r²SCAN+rVV10 gives a 6-atom Rh cluster on bare β-Mo2N(001) (lowest form found, unreacted with the surface) (remark: this method missed its lab check; rests on an intact structure that is metastable against reacting with the surface; the program warned about an electronic state; the slab's magnetism may be an artefact; the flat form isn't level) an E_frag (4 + 2 atoms, fragments adsorbed) of 0.64 eV and an E_frag (3 + 3 atoms, fragments adsorbed) of 0.72 eV.
B2GP-PLYP-D3(BJ)//ωB97X-D3(BJ) predicts that gaseous GaMeI2 (name: diiodo(methyl)gallium) (remark: not checked against measurements; probably a little low, as the bonds to iodine come out too short) has an electron affinity (vertical) of 0.03 eV and a VDE (anion) of 2.35 eV.
HSE06-D3(BJ)//r²SCAN+rVV10 gives the reaction NH2* + BuSH → SBu* + NH3 (BuSH = butanethiol) on amorphous Si3N4 surface with 4.3 NH2 nm⁻² and 4.3 NH nm⁻² (1.16 nm² cell) (remark: r2SCAN+rVV10 missed its lab check on barriers; its edge-sharing tetrahedra may be unusually reactive; one patch of a glass that a learned potential made; the slab has a lower form) an activation energy from the adsorbed state of 1.03 eV and an apparent activation energy relative to the separated reactants of 0.14 eV.
r²SCAN with half a core hole predicts that an O atom (neighbours In at 2.08 Å (which has 5 O), Ga at 2.11 Å (5 O), In at 2.18 Å (5 O), In at 2.25 Å (6 O)) in amorphous In-Ga-Zn oxide (In:Ga:Zn = 2:1:2) (defect-free, quenched sample 3, 1 eV broadening, energy scale calibrated to ZnO's measured peak) (remark: not checked against measurements; a learned potential made the glass) has an O K-edge absorption intensity at the top of peak 1 of 2 (as a cross section) of 0.91 Mb and a maximum cross-section σ_max of O K-edge absorption peak 2 of 2 of 1.27 Mb.
r2SCAN gives an O atom (bonded to 2 In and 2 Ga; 3.36 Å from the defect) at an O vacancy holding one H (charge -1; as H on metal; the missing O was bonded to 2 In, 1 Ga and 1 Zn; nearest metals In at 2.0 Å, In at 2.2 Å, Ga at 2.2 Å, Zn at 2.3 Å and Ga at 3.5 Å) in amorphous oxide with a metal composition of In:Ga:Zn = 1:3:2 (remark: not checked against measurements; a learned potential made the glass; metals trap two of the electrons, and in HSE06 such forms are almost never as stable as charge +1; without the cell's charged background, about 0.2 eV higher per unit of positive charge; with the core hole its sign may differ) an O 1s binding energy shift without final-state effects, relative to the O average in the defect-free film of 0.46 eV and a defect-induced initial-state shift in the O 1s binding energy of the same atom of 0.04 eV.
RPBE//rev-vdW-DF2 predicts that cubic V3Si (remark: not checked against measurements) has a ΔfG at T = 200 °C within the harmonic approximation of -0.442 eV per atom, a ΔfG at T = 300 °C within the harmonic approximation of -0.440 eV per atom and a ΔfG at T = 400 °C within the harmonic approximation of -0.438 eV per atom.
r2SCAN gives Ti substituting for Hf (Ti_Hf) in HfSiO4 (I4_1/amd, tetragonal) (charge 0, atom: O with 1 Si at 1.63 Å, 1 Ti at 2.04 Å and 1 Hf at 2.29 Å, 2.0 Å from the defect) a QTAIM atomic charge of O in the ground state of -1.44 e and a Bader charge difference Δq of O (defective minus pristine crystal) of 0.04 e.
RPBE-D3//r²SCAN+rVV10 predicts that SiF4 on clean MgO(100) (coverage 0.71 per nm², intact) (remark: not checked against measurements) has an E_ads (negative for stable adsorption) of -1.35 eV.
transition-state theory on ωB97M-V//PBE0-D3(BJ) predicts that the gas-phase reaction TeMe2 + H2O → TeMe(OH) + CH4 (remark: not checked against measurements; the barrier from the reactants' complex may be much higher) has a log10 of the rate per molecule in s⁻¹ at a co-reactant partial pressure of 100 Pa and 200 °C of -25.6, a log10 of the rate per molecule in s⁻¹ at a co-reactant partial pressure of 100 Pa and 300 °C of -20.6 and a log10 of the rate per molecule in s⁻¹ at a co-reactant partial pressure of 100 Pa and 400 °C of -17.1.
LAK on r²SCAN geometries gives a Ga atom (bonded to 5 O at 1.87 to 1.98 Å) in amorphous oxide with a metal composition of In:Ga:Zn = 1:2:1 (defect-free, quenched sample 4) (remark: such values missed their lab check; a learned potential made the glass) a NQCC C_Q for Ga-71 of 14.8 MHz.
rev-vdW-DF2 predicts that cyclo[CH(SiH2)CHCHCHCH](ads) → cyclo[CH(SiH)CHCHCHCH](ads) + H(ads) over Si-terminated TaSi2 (10-12) (remark: this method missed its lab check) has an Ea from the adsorbed reactant of 0.79 eV.
RPBE + transition-state theory with r²SCAN vibrations predicts that Pd_ad on Si-terminated PdSi(011) (MnP prototype) (ideal cut, lowest-energy termination) (remark: the same calculation in r2SCAN missed its lab check on pure metals' adatoms; this ideal face wouldn't be stable in equilibrium) has a lg D_defect (D in cm²/s, 300 °C, ⊥ [100]) of -7.4, a decimal logarithm of the thickness-weighted surface mass diffusivity δD in cm³/s at 100 °C, across [100], in the stoichiometric crystal of -30.9, a decimal logarithm of the thickness-weighted surface mass diffusivity δD in cm³/s at 300 °C, across [100], in the stoichiometric crystal of -23.3 and a decimal logarithm of the thickness-weighted surface mass diffusivity δD in cm³/s at 400 °C, across [100], in the stoichiometric crystal of -21.2.